First-principles data

crystal & space group & system & functional & result \\
\hline
cobalt mononitride (CoN) & F$\bar{4}$3m, No. 216 & (110) surface, thickness t = 7.5 Å & PW91 & density of states within about 0.2 eV of the Fermi level 0.766 states/eV per atom \\
TiHfGe$_{2}$Si$_{2}$ & F222, No. 22 & - & PBEsol & density of states within about 0.2 eV of the Fermi level 0.348 states/eV per atom; shear modulus (Hill average) 101.0 GPa; Young's modulus (Hill average) 243.6 GPa; Poisson's ratio (Hill average) 0.205; longitudinal speed of sound in a polycrystal 5.991 km/s; transverse speed of sound in a polycrystal 3.649 km/s \\
TiVSi4 & Amm2 & - & r2SCAN & density of states within about 0.2 eV of the Fermi level 0.445 states/eV per atom \\
WTaSe$_{4}$ & Pmmn, No. 59 & nanosheet, 1-layer slab & LDA & density of states within about 0.2 eV of the Fermi level 0.581 states/eV per atom \\
Ni$_{2}$Fe$_{3}$ & - & (001) slab, approximately 13 Å in thickness, {100}-oriented with respect to the parent tetragonal axes & PBEsol & density of states within about 0.2 eV of the Fermi level 0.927 states/eV per atom; spin polarisation near the Fermi level -54.01 %; largest spin moment on one atom 2.606 μB \\
NbTiGe$_{4}$ & F222, No. 22 & (110) surface, thickness t = 6.6 Å & PBE & density of states within about 0.2 eV of the Fermi level 0.498 states/eV per atom \\
Mg$_{2}$SrBa & - & (010) slab, ≈8-Å-thick layer with the outermost Ba substituted by La, indices in the ordered crystal's lattice basis & PBEsol & density of states within about 0.2 eV of the Fermi level 1.138 states/eV per atom \\
hcp Al & P63/mmc & (10-10) surface, 4.9 Å film & revPBE+D3(BJ) & density of states within about 0.2 eV of the Fermi level 0.464 states/eV per atom \\